Compound & Space group & System & Theory & Remark & Result \\
\hline
δ-ZrH$_2$ & - & r2SCAN-optimized geometry & LAK & the lattice has imaginary phonons at 295 K in one or more functionals & ρλ at constant λ 13.6 ×10⁻¹⁶ Ω m² \\
BaPd2P2 & P4/mmm & r2SCAN structure & hybrid DFT (HSE06) & - & resistivity–mean free path product for transport along a, constant-λ approximation 18.3 ×10⁻¹⁶ Ω m²; c-axis ρ₀λ figure of merit in the constant-mean-free-path approximation 38.5 ×10⁻¹⁶ Ω m²; product of bulk resistivity and electron mean free path ρ$_{0λ}$ (constant λ, conductivity averaged over directions) 22.2 ×10⁻¹⁶ Ω m² \\
Sn$_2$Rh & I4/mcm & r2SCAN-optimized geometry & LAK & - & resistivity–mean free path product for transport along a, constant-λ approximation 13.3 ×10⁻¹⁶ Ω m²; c-axis ρ₀λ figure of merit in the constant-mean-free-path approximation 19.8 ×10⁻¹⁶ Ω m²; product of bulk resistivity and electron mean free path ρ$_{0λ}$ (constant λ, conductivity averaged over directions) 14.9 ×10⁻¹⁶ Ω m² \\
Ta$_2$Te$_3$ & C2/m & r2SCAN-optimized geometry with lattice parameters b < c < a & hybrid DFT (HSE06) & without dispersion, so weakly bound layers or chains may lie too far apart & product of bulk resistivity and electron mean free path ρ$_{0λ}$ (constant λ, conductivity averaged over directions) 59.6 ×10⁻¹⁶ Ω m² \\
γ-CuTi-type AgZr & - & r2SCAN-optimized geometry & LAK & - & resistivity–mean free path product for transport along a, constant-λ approximation 12.4 ×10⁻¹⁶ Ω m²; c-axis ρ₀λ figure of merit in the constant-mean-free-path approximation 16.9 ×10⁻¹⁶ Ω m²; product of bulk resistivity and electron mean free path ρ$_{0λ}$ (constant λ, conductivity averaged over directions) 13.6 ×10⁻¹⁶ Ω m² \\
Zr2Cu & C2/m & r2SCAN structure, axes b < c < a & DFT (r2SCAN) & - & product of bulk resistivity and electron mean free path ρ$_{0λ}$ (constant λ, conductivity averaged over directions) 15.6 ×10⁻¹⁶ Ω m² \\
AgCsCl$_3$ & I4/mmm & r2SCAN-optimized geometry & hybrid DFT (HSE06) & without dispersion, so weakly bound layers or chains may lie too far apart & resistivity–mean free path product for transport along a, constant-λ approximation 57.9 ×10⁻¹⁶ Ω m²; c-axis ρ₀λ figure of merit in the constant-mean-free-path approximation 157 ×10⁻¹⁶ Ω m²; product of bulk resistivity and electron mean free path ρ$_{0λ}$ (constant λ, conductivity averaged over directions) 73.3 ×10⁻¹⁶ Ω m² \\
GaTi$_2$C MAX phase & P6$_3$/mmc & r2SCAN-optimized geometry & DFT (r2SCAN) & - & resistivity–mean free path product for transport along a, constant-λ approximation 12.5 ×10⁻¹⁶ Ω m²; c-axis ρ₀λ figure of merit in the constant-mean-free-path approximation 52.6 ×10⁻¹⁶ Ω m²; product of bulk resistivity and electron mean free path ρ$_{0λ}$ (constant λ, conductivity averaged over directions) 16.8 ×10⁻¹⁶ Ω m² \\
Rh$_6$SrAs$_4$ & P$\bar{6}$m2 & r2SCAN-optimized geometry & DFT (r2SCAN) & - & resistivity–mean free path product for transport along a, constant-λ approximation 18.9 ×10⁻¹⁶ Ω m²; c-axis ρ₀λ figure of merit in the constant-mean-free-path approximation 18.9 ×10⁻¹⁶ Ω m²; product of bulk resistivity and electron mean free path ρ$_{0λ}$ (constant λ, conductivity averaged over directions) 18.9 ×10⁻¹⁶ Ω m² \\
L10 ZnPt & - & r2SCAN-optimized geometry & DFT (r2SCAN) & - & resistivity–mean free path product for transport along a, constant-λ approximation 12.9 ×10⁻¹⁶ Ω m²; c-axis ρ₀λ figure of merit in the constant-mean-free-path approximation 7.97 ×10⁻¹⁶ Ω m²; product of bulk resistivity and electron mean free path ρ$_{0λ}$ (constant λ, conductivity averaged over directions) 10.7 ×10⁻¹⁶ Ω m² \\
Li2BaSi & Pmmn & r2SCAN structure, axes a < c < b & DFT (PBEsol) & - & resistivity–mean free path product for transport along a, constant-λ approximation 83.3 ×10⁻¹⁶ Ω m²; ρ₀λ product along b (constant mean free path approximation) 153 ×10⁻¹⁶ Ω m²; c-axis ρ₀λ figure of merit in the constant-mean-free-path approximation 146 ×10⁻¹⁶ Ω m²; product of bulk resistivity and electron mean free path ρ$_{0λ}$ (constant λ, conductivity averaged over directions) 118 ×10⁻¹⁶ Ω m² \\
AgTe3 & Im-3m & r2SCAN structure & LAK & without dispersion, so weakly bound layers or chains may lie too far apart; the lattice has imaginary phonons at 295 K in one or more functionals & ρλ at constant λ 12.3 ×10⁻¹⁶ Ω m² \\